Calculated properties

beta-Ga2O3, N-for-O substitution paired with a Ga vacancy defect, mean bond lengths 1.84 Å to the 4 O neighbours of the Ga site and 1.87 Å to the 3 Ga neighbours of the O site, net magnetization 1 μB at charge -1 and 0 μB at charge -2, metastable configuration of charge -1
functional: DFT-HSE06
remark: one charge is never the lowest (negative U); such energies were too low in their lab check
vertical luminescence energy for conduction-band electron capture, initial defect charge -1: 0.19 eV
vertical defect-to-conduction-band transition energy, initial charge -2: 3.44 eV

monoclinic HfO2 in P21/c, Lu on Hf's site next to a vacancy of O, on the O site with 3 Hf neighbours at a mean 2.08 Å, net spin 1 μB at charge 0 and 0 μB at charge -1
functional: HISS
remark: such values missed their lab check
vertical luminescence energy for conduction-band electron capture, initial defect charge 0: 0.39 eV
vertical defect-to-conduction-band transition energy, initial charge -1: 2.43 eV

HfZrO4 in Pc, Ag on Hf's site, net spin 0 μB at charge -1 and 1 μB at charge -2
functional: DFT-r2SCAN
remark: such energies were too low in their lab check
vertical luminescence energy for conduction-band electron capture, initial defect charge -1: 2.20 eV
vertical defect-to-conduction-band transition energy, initial charge -2: 3.97 eV

monoclinic InGaZnO4 in P2/m, #10, In vacancy defect paired with an interstitial H atom, cation-ordered structure, In site coordinated by 6 O, average distance 2.19 Å, total magnetic moment 1 μB for q = -1 and 0 μB for q = -2
functional: HISS
remark: such values missed their lab check
vertical luminescence energy for conduction-band electron capture, initial defect charge -1: 0.82 eV
vertical defect-to-conduction-band transition energy, initial charge -2: 3.45 eV
classical (Franck-Condon) emission energy for radiative hole capture at charge -2: 0.59 eV
vertical optical transition energy for hole ionization at q = -1: 3.22 eV

sapphire (Al2O3), Ga-for-Al substitution paired with an O vacancy defect, spin-polarized, total moment 1 μB at charge state +1 and 0 μB at charge state 0
functional: HISS
remark: one charge is never the lowest (negative U); such values missed their lab check
vertical luminescence energy for conduction-band electron capture, initial defect charge +1: 3.56 eV
vertical defect-to-conduction-band transition energy, initial charge 0: 7.48 eV
classical (Franck-Condon) emission energy for radiative hole capture at charge 0: 1.97 eV
vertical optical transition energy for hole ionization at q = +1: 5.88 eV

AlN, Mn-for-Al substitution, spin-polarized, total moment 4 μB at charge state 0 and 5 μB at charge state -1
functional: DFT-r2SCAN
remark: such energies were too low in their lab check
vertical luminescence energy for conduction-band electron capture, initial defect charge 0: 2.03 eV
vertical defect-to-conduction-band transition energy, initial charge -1: 3.57 eV
classical (Franck-Condon) emission energy for radiative hole capture at charge -1: 1.34 eV
vertical optical transition energy for hole ionization at q = 0: 2.87 eV

cubic CaF2, Na-for-Ca substitution, spin-polarized, total moment 1 μB at charge state 0 and 0 μB at charge state -1
functional: DD-r2SCAN
remark: such values missed their lab check
vertical luminescence energy for conduction-band electron capture, initial defect charge 0: 5.71 eV
vertical defect-to-conduction-band transition energy, initial charge -1: 12.12 eV
classical (Franck-Condon) emission energy for radiative hole capture at charge -1: 0.65 eV
vertical optical transition energy for hole ionization at q = 0: 7.05 eV

wurtzite GaN in P63mc, vacancy of Ga next to interstitial F, net spin 2 μB at charge 0 and 1 μB at charge -1
functional: DFT-HSE06
remark: the same atoms are lower as another defect; the spin is unsure; such energies were too low in their lab check
vertical luminescence energy for conduction-band electron capture, initial defect charge 0: 1.05 eV
vertical defect-to-conduction-band transition energy, initial charge -1: 2.16 eV
classical (Franck-Condon) emission energy for radiative hole capture at charge -1: 1.06 eV
vertical optical transition energy for hole ionization at q = 0: 2.16 eV

MgO, interstitial H atom, spin-polarized, total moment 1 μB at charge state 0 and 0 μB at charge state -1
functional: DFT-HSE06
remark: one charge is never the lowest (negative U); such energies were too low in their lab check
vertical luminescence energy for conduction-band electron capture, initial defect charge 0: 0.34 eV
vertical defect-to-conduction-band transition energy, initial charge -1: 4.21 eV
classical (Franck-Condon) emission energy for radiative hole capture at charge -1: 2.33 eV
vertical optical transition energy for hole ionization at q = 0: 6.20 eV

Si, Au at a substitutional site paired with N at a substitutional site, spin-polarized, total moment 1 μB at charge state +1 and 2 μB at charge state 0
functional: DFT-HSE06
remark: the spin is unsure; such energies were too low in their lab check
vertical luminescence energy for conduction-band electron capture, initial defect charge +1: 0.83 eV
vertical defect-to-conduction-band transition energy, initial charge 0: 1.05 eV
classical (Franck-Condon) emission energy for radiative hole capture at charge 0: 0.09 eV
vertical optical transition energy for hole ionization at q = +1: 0.32 eV

HfSiO4 in I41/amd, Ge on Hf's site, net spin 0 μB at charge 0 and 1 μB at charge -1
functional: DFT-r2SCAN
remark: one charge is never the lowest (negative U); such energies were too low in their lab check
vertical luminescence energy for conduction-band electron capture, initial defect charge 0: 1.17 eV
vertical defect-to-conduction-band transition energy, initial charge -1: 4.13 eV
classical (Franck-Condon) emission energy for radiative hole capture at charge -1: 1.86 eV
vertical optical transition energy for hole ionization at q = 0: 4.83 eV

cubic Y2O3 in Ia-3, #206, Zn-for-Y substitution, Y sublattice position coordinated by 6 O atoms, mean separation 2.28 Å, total spin magnetization 1 μB (charge state 0), 0 μB (charge state -1)
functional: DFT-r2SCAN
remark: the same atoms are lower as another defect; such energies were too low in their lab check
vertical luminescence energy for conduction-band electron capture, initial defect charge 0: 3.33 eV

monoclinic ZrO2 in P21/c, Cu on Zr's site, net spin 1 μB at charge -2 and 0 μB at charge -3
functional: DFT-HSE06
remark: such energies were too low in their lab check
vertical luminescence energy for conduction-band electron capture, initial defect charge -2: 0.07 eV
vertical defect-to-conduction-band transition energy, initial charge -3: 2.27 eV

rutile (TiO2), Mo-for-Ti substitution, total magnetic moment 2 μB for q = 0 and 3 μB for q = -1, metastable configuration at q = 0
functional: DD-r2SCAN
remark: depends on the cell's size; such values missed their lab check
vertical luminescence energy for conduction-band electron capture, initial defect charge 0: 0.09 eV
vertical defect-to-conduction-band transition energy, initial charge -1: 1.46 eV

bixbyite In2O3 in Ia-3, Cd on In's site, on the In site with 6 O neighbours at a mean 2.19 Å, net spin 1 μB at charge 0 and 0 μB at charge -1
functional: DD-r2SCAN
remark: the host also self-traps holes; such values missed their lab check
classical (Franck-Condon) emission energy for radiative hole capture at charge -1: 0.66 eV
vertical optical transition energy for hole ionization at q = 0: 1.93 eV

A-La2O3, C-for-O substitution, total magnetic moment 0 μB for q = +6 and 1 μB for q = +5, metastable configuration at q = +5
functional: DFT-HSE06
remark: it has rearranged away from the named sites; one charge is never the lowest (negative U); an unsure charge correction; the host also self-traps holes; such energies were too low in their lab check
classical (Franck-Condon) emission energy for radiative hole capture at charge +5: 2.31 eV
vertical optical transition energy for hole ionization at q = +6: 4.61 eV